First-principles data

Task: estimate the r2SCAN+rVV10 result for Y2GeCl8 (C2/m, monoclinic).
Answer: average net Bader charge per Y atom 2.18 e, average net Bader charge per Ge atom 1.19 e and average net Bader charge per Cl atom -0.69 e

Task: estimate the r2SCAN+rVV10 result for Rb2CaCdAs2 (P-4m2).
Answer: average net Bader charge per Rb atom 0.73 e, average net Bader charge per Ca atom 1.36 e, average net Bader charge per Cd atom 0.24 e and average net Bader charge per As atom -1.53 e

Q: What does r2SCAN+rVV10 give for C10H16N2O4 (P21/c, monoclinic)?
A: The average net Bader charge per C atom is 0.55 e, the average net Bader charge per H atom is 0.13 e, the average net Bader charge per O atom is -1.24 e and the average net Bader charge per N atom is -1.31 e.

Q: What does r²SCAN give for Hf3Ga (Pm-3m)?
A: The average net Bader charge per Hf atom is 0.46 e and the average net Bader charge per Ga atom is -1.38 e.

Task: estimate the r²SCAN result for MnZr2Mg (P4/mmm, tetragonal).
Answer: average net Bader charge per Mg atom 1.15 e, average net Bader charge per Zr atom -0.12 e and average net Bader charge per Mn atom -0.92 e

Task: estimate the r2SCAN+rVV10 result for TlSrBr3 (P21/m).
Answer: average net Bader charge per Tl atom 0.70 e, average net Bader charge per Sr atom 1.58 e and average net Bader charge per Br atom -0.76 e

Q: What does r²SCAN give for Tl3Eu (P63/mmc, hexagonal)?
A: The average net Bader charge per Eu atom is 1.25 e and the average net Bader charge per Tl atom is -0.42 e.

Q: What does r²SCAN give for ZnRuFeV (F-43m, cubic)?
A: The average net Bader charge per V atom is 1.01 e, the average net Bader charge per Fe atom is -0.06 e, the average net Bader charge per Ru atom is -0.99 e and the average net Bader charge per Zn atom is 0.04 e.

Q: What does r²SCAN give for NiSr6Ba2 (Fm-3m, cubic)?
A: The average net Bader charge per Ba atom is 0.43 e, the average net Bader charge per Sr atom is 0.31 e and the average net Bader charge per Ni atom is -2.74 e.

Q: What does r²SCAN give for Co6GeB2 (Immm)?
A: The average net Bader charge per Co atom is 0.12 e, the average net Bader charge per Ge atom is 0.04 e and the average net Bader charge per B atom is -0.39 e.

Task: estimate the r2SCAN+rVV10 result for La6BiSb2As3 (C2/m).
Answer: average net Bader charge per La atom 1.63 e, average net Bader charge per Bi atom -1.49 e, average net Bader charge per Sb atom -1.58 e and average net Bader charge per As atom -1.70 e

Task: estimate the r2SCAN+U result for NaBaCr2F9 (P21/c).
Answer: average net Bader charge per Na atom 0.92 e, average net Bader charge per Ba atom 1.77 e, average net Bader charge per Cr atom 2.05 e and average net Bader charge per F atom -0.76 e

Q: What does r²SCAN give for Ir4ScB (P6/mmm, hexagonal)?
A: The average net Bader charge per Sc atom is 1.78 e, the average net Bader charge per Ir atom is -0.48 e and the average net Bader charge per B atom is 0.14 e.

Q: What does r2SCAN+rVV10 give for C10H10K2O8S2 (P21/c, monoclinic)?
A: The average net Bader charge per K atom is 0.89 e, the average net Bader charge per H atom is 0.30 e, the average net Bader charge per C atom is -0.05 e, the average net Bader charge per O atom is -1.38 e and the average net Bader charge per S atom is 3.38 e.

Q: What does r²SCAN give for Sc4Rh3Ag (P4/mmm)?
A: The average net Bader charge per Sc atom is 1.56 e, the average net Bader charge per Rh atom is -1.68 e and the average net Bader charge per Ag atom is -1.20 e.

Q: What does r2SCAN+rVV10 give for HgKSb (P63/mmc, hexagonal)?
A: The average net Bader charge per K atom is 0.79 e, the average net Bader charge per Hg atom is -0.30 e and the average net Bader charge per Sb atom is -0.49 e.

Task: estimate the r2SCAN+rVV10 result for Eu2PbI6 (R-3m, rhombohedral).
Answer: average net Bader charge per Pb atom 1.01 e, average net Bader charge per Eu atom 1.46 e and average net Bader charge per I atom -0.65 e

Q: What does r²SCAN give for PtRhW (Imm2, orthorhombic)?
A: The average net Bader charge per W atom is 1.06 e, the average net Bader charge per Rh atom is -0.36 e and the average net Bader charge per Pt atom is -0.71 e.

Q: What does r²SCAN give for Sc3Pd2Au3 (P-62m)?
A: The average net Bader charge per Sc atom is 1.67 e, the average net Bader charge per Pd atom is -1.16 e and the average net Bader charge per Au atom is -0.90 e.

Task: estimate the r²SCAN result for CuRhNi2Sc4 (R-3m, rhombohedral).
Answer: average net Bader charge per Sc atom 1.51 e, average net Bader charge per Ni atom -1.42 e, average net Bader charge per Rh atom -1.91 e and average net Bader charge per Cu atom -1.30 e

Q: What does r²SCAN give for Sc6MnSb2 (P-62m)?
A: The average net Bader charge per Sc atom is 1.26 e, the average net Bader charge per Mn atom is -3.16 e and the average net Bader charge per Sb atom is -2.19 e.

Q: What does r2SCAN+rVV10 give for C14H12CuN6NiO2 (C2/c, monoclinic)?
A: The average net Bader charge per Cu atom is 1.24 e, the average net Bader charge per Ni atom is 0.78 e, the average net Bader charge per C atom is 0.39 e, the average net Bader charge per O atom is -1.24 e, the average net Bader charge per N atom is -1.40 e and the average net Bader charge per H atom is 0.28 e.

Task: estimate the r²SCAN result for SiO2 (C2/c, monoclinic).
Answer: average net Bader charge per Si atom 3.37 e and average net Bader charge per O atom -1.68 e

Q: What does r²SCAN give for Mg2Pd9Au (P4/mmm)?
A: The average net Bader charge per Mg atom is 1.62 e, the average net Bader charge per Pd atom is -0.34 e and the average net Bader charge per Au atom is -0.15 e.

Q: What does r2SCAN+rVV10 give for Bi4Ag3CaBa2 (P-4m2, tetragonal)?
A: The average net Bader charge per Ba atom is 1.32 e, the average net Bader charge per Ca atom is 1.34 e, the average net Bader charge per Ag atom is -0.32 e and the average net Bader charge per Bi atom is -0.75 e.

Q: What does r²SCAN give for In2IrBa (Cmcm, orthorhombic)?
A: The average net Bader charge per Ba atom is 1.22 e, the average net Bader charge per Ir atom is -1.44 e and the average net Bader charge per In atom is 0.11 e.

Task: estimate the r2SCAN+rVV10 result for C10H16O3 (P21, monoclinic).
Answer: average net Bader charge per C atom 0.29 e, average net Bader charge per H atom 0.04 e and average net Bader charge per O atom -1.20 e

Q: What does r2SCAN+U give for FeAg3F7 (Cm, monoclinic)?
A: The average net Bader charge per Ag atom is 0.97 e, the average net Bader charge per Fe atom is 2.13 e and the average net Bader charge per F atom is -0.72 e.

Task: estimate the r²SCAN result for Rh3CeB (Pm-3m, cubic).
Answer: average net Bader charge per Ce atom 1.55 e, average net Bader charge per Rh atom -0.49 e and average net Bader charge per B atom -0.08 e

Task: estimate the r²SCAN result for AgLuSe2 (P-3m1, trigonal).
Answer: average net Bader charge per Ag atom 0.40 e, average net Bader charge per Lu atom 1.89 e and average net Bader charge per Se atom -1.15 e

Q: What does r²SCAN give for ZnAg6Sb (P-1, triclinic)?
A: The average net Bader charge per Ag atom is -0.05 e, the average net Bader charge per Zn atom is 0.32 e and the average net Bader charge per Sb atom is -0.02 e.

Q: What does r²SCAN give for Zn3Au2Cu (Cmmm, orthorhombic)?
A: The average net Bader charge per Cu atom is 0.02 e, the average net Bader charge per Au atom is -0.70 e and the average net Bader charge per Zn atom is 0.46 e.